DFT results

When BaO12Sc2Sr3Ta2 in Pn-3 is calculated with r2SCAN, the electronic permittivity is 4.36, the lowest optical vibration at Γ is 50 cm⁻¹, the highest vibration at Γ, with the longitudinal shift is 832 cm⁻¹, the mean frequency of the polar vibrations is 90 cm⁻¹ and the least principal static permittivity is 47.6.
We ran r2SCAN on the (101) surface plane of HReV2 in I-4m2 and found that its surface energy is 3.00 J/m².